Calculated properties

With HSEsol+SOC, we obtain for Ga3 Ni1 Pt2 Zr3 in No. 189 a theoretical VBM–CBM gap of 0.00 eV.
With PBE0, we obtain for Rb2K2BeAs2 in R-3m a theoretical VBM–CBM gap of 2.00 eV.
With r2SCAN, we obtain for Ca1 Cl2 I2 Rb2 in No. 139 ((001) in-plane biaxial strain of +2%, no out-of-plane cell relaxation) a theoretical VBM–CBM gap of 4.72 eV.
With TM, we obtain for ordered Zn₀.₅Cd₀.₅N₆ in No. 1 a theoretical VBM–CBM gap of 3.14 eV.
Calculations on ordered In₀.₂₅Al₀.₇₅P in No. 121 with LAK yield a theoretical VBM–CBM gap of 2.43 eV.
With HSE06+D3, we obtain for Ga4Te3Se in P3m1 (+0.75% shear strain between [0001] and [11-20]) a theoretical VBM–CBM gap of 1.10 eV.
With TPSS, we obtain for Al2 N3 P3 Si2 Sr2 in No. 1 a theoretical VBM–CBM gap of 1.70 eV.
Calculations on Au3 Bi2 Ga1 in No. 139 (in the unit cell of Au₃SnBi₂) with HSE12s yield a theoretical VBM–CBM gap of 0.00 eV.
Calculations on Mg1 O3 P1 in No. 148 with HISS+SOC yield a theoretical VBM–CBM gap of 4.43 eV.
Calculations on selenium in No. 12 (pressure: 3 GPa) with r²SCAN+D3(BJ) yield a theoretical VBM–CBM gap of 0.00 eV. Experimentally, Se (hexagonal, P3121) at ambient pressure has a band gap of 1.74 eV (300 K).
With HSE06+D3, we obtain for indium monoselenide in No. 12 (+1.5% biaxial strain parallel to (100)) a theoretical VBM–CBM gap of 1.73 eV. Experimentally, unstrained InSe (phase not stated) has a band gap of 1.3 eV (300 K).
Calculations on Co1 Ni1 Pt2 Si2 in No. 160 ((0001) in-plane biaxial strain of +1.5%, no out-of-plane cell relaxation) with r²SCAN+rVV10 yield a theoretical VBM–CBM gap of 0.00 eV.
With PBEsol, we obtain for La2Ta3NbIr4 in C222 a theoretical VBM–CBM gap of 0.00 eV.
Calculations on Mg2Pd3Sb in P-3m1 (+2.4% biaxial strain in the (0001) plane) with OFR2 yield a theoretical VBM–CBM gap of 0.00 eV.
With r2SCAN, we obtain for Al1 Ge2 O6 Ta1 in No. 166 a theoretical VBM–CBM gap of 2.54 eV.
With r2SCAN, we obtain for Au2 Cs2 S4 Ti1 in No. 21 a theoretical VBM–CBM gap of 1.35 eV.